According to HSE06-D3(BJ)//r²SCAN+rVV10, bis(tert-butylimido)bis(dimethylamido)molybdenum adsorbed on a full inhibitor layer of butylphosphonic acid (bound by BuPO3H2 + OH* → PC4H10O3* + H2O; 3.4 per nm²) on amorphous SiO2 with 4.1 OH per nm² (1.45 nm² cell) (remark: not checked against measurements; one patch of a glass that a learned potential made; the slab has a lower form) has a molecular adsorption energy (negative if bound) of -0.99 eV. At the ωB97X-D3(BJ) level, the gas-phase oxidative addition Ru(C2H5)Cp(CO) + SiH4 → RuH(C2H5)(SiH3)Cp(CO) shows an activation entropy at 298 K and 1 bar (from separated reactants, singlet path) of -115.4 J/(mol K) and a zero-point contribution to the activation enthalpy (from separated reactants, singlet path) of 1.3 kJ/mol. At the r²SCAN+rVV10 level, the band of the bend of CH bonded to two C (mixed with the bend of NH bonded to C and Hf; C-C stretch of CH bonded to two C; the 3rd highest in wavenumber of 9 such; one mode per cell) at the reacting site after the step OH* + aniline → NHPh* + H2O on hydroxylated m-HfO2(-111) with 2.3 terminal and 2.3 bridging OH groups per nm² (slab model with a cell area of 1.3 nm²) (remark: the product may have lower forms) shows a share of the named motion in the band of 55 %. At the r²SCAN ΔSCF on r²SCAN+rVV10 geometries level, a Se atom (bonded to 2 Si) of gaseous bis(trimethylsilyl)selenium (Se(SiMe3)2) (free gas-phase molecule) (remark: its lab check passed, but lacked some of these elements; its calibration, in a metal, may not carry over) shows a core-level Se 3d5/2 binding energy (from the vacuum level, calibrated to one measured line) of 59.88 eV. At the r²SCAN+rVV10 level, SiMe3(OMe) adsorbed on hydroxylated monoclinic ZrO2(-111), with 4.5 bridging OH per nm² (coverage 0.75 per nm², intact) (remark: not checked against measurements; a bond of the surface opens) shows an adsorption energy (negative if bound) of -1.06 eV. According to r²SCAN+rVV10, the reaction Si-N + H2 → Si-H + H-N of one molecule with one Si-N bond in non-crystalline SiCN hydrogenated to 39 at.% H (cell formula Si36N22C28H54) (at one 1.75 Å bond picked for a low transition state, with the attacked Si bonded to 2 N and 2 C, and the leaving N to 1 H and 2 Si at angles of 108° and 115° to the bond, before the molecule comes) (remark: the glass is a bond-switching model) has a Bader charge of the attacked Si of 2.88 e and a Bader charge of the leaving N of -1.98 e. At the harmonic transition-state theory on r²SCAN+rVV10//rev-vdW-DF2 level, SiBrN(CH3)2_ads → SiN(CH3)2_ads + Br_ads on silicon-terminated tetragonal WSi2(112) (remark: the same calculation in rev-vdW-DF2 missed its lab check on barriers) shows a log10 of the forward rate constant in s⁻¹ (200 °C) of 9.0, a log10 of the forward rate constant in s⁻¹ (300 °C) of 9.6, a log10 of the forward rate constant in s⁻¹ (400 °C) of 10.1 and a log10 of the backward rate constant in s⁻¹ (300 °C, per site at unit coverages) of 8.0. According to r2SCAN meta-GGA, Ti at the Σ3 (112)[1-10] symmetric tilt grain boundary in fcc Rh (substituting on the most open Rh site, one solute atom per 0.71 nm²) (remark: this method missed its lab check) has a segregation energy from a substitutional site in bulk Rh (negative if bound) of 0.18 eV. At the r2SCAN meta-GGA level, Au_i diffusion in TaC (tantalum monocarbide) (space group Fm-3m, #225) (remark: not checked against measurements) shows a migration barrier (in all three dimensions) of 3.38 eV, a solution energy at the highest saddle (against bulk Au) of 13.70 eV, an energy of the true interstitial above the lowest form, where it takes a host atom's site of 1.49 eV and a migration barrier as a true interstitial, never resting on a host atom's site of 1.89 eV. At the scalar-relativistic r²SCAN level, an isolated pair of neutral C and Sc atoms (lowest electronic state found, head-on collision, by centre-of-mass energy) (remark: not checked against measurements) shows a distance of closest approach (at 1 eV) of 1.291 Å, a distance of closest approach (at 3 eV) of 1.226 Å, a distance of closest approach (at 10 eV) of 1.089 Å, a distance of closest approach (at 30 eV) of 0.919 Å, a distance of closest approach (at 100 eV) of 0.717 Å and a distance of closest approach (at 300 eV) of 0.522 Å. According to ωB97X-D3(BJ), the product complex of the gas-phase silylation Mo(CH2CHCH2)Cp(CO)2 + SiH4 → Mo(CH2CHCH2)(SiH3)(CO)2 + CpH (spin singlet) has an entropy at 298 K and 1 bar relative to the separated reactants of -161.1 J/(mol K), a C-Si distance (additional bond between the two reactants) of 2.41 Å, a C-Si Mayer bond order (additional bond between the two reactants) of 0.38 and a total Hirshfeld charge on the first reactant's atoms of 0.10 e. According to r²SCAN+rVV10, HexSH adsorbed on bare β-Mo2N(001) (0.69 intact molecules per nm²) (remark: the surface is metastable, as it has a lower form; at best metastable, as a reacted form is lower in r2SCAN+rVV10) has a deformation energy of the surface of 0.09 eV, a deformation energy of the adsorbate of 0.10 eV, an interaction energy of the deformed adsorbate and surface of -1.99 eV and a nonlocal dispersion term of the adsorption energy of -0.72 eV.